Calculated properties

Na3AgAu2C6 (C2/m) | DFT (r2SCAN) | electron effective mass 0.30 electron masses